Crystal	Symmetry	System	Functional	Remark	avg. lattice thermal conductivity (LTC) at 300 K with the r2SCAN meta-GGA [W/(m K)]	r2SCAN BTE phonon thermal conductivity κ_ph in the direction of poorest heat conduction at 300 K [W/(m K)]	max-to-min anisotropy ratio of the phonon thermal conductivity at 300 K from r²SCAN BTE calculations
vanadium(II) oxide	P63/mmc	temperature: 300	Boltzmann equation in r2SCAN	without scattering by spins	61.8	61.28	1.03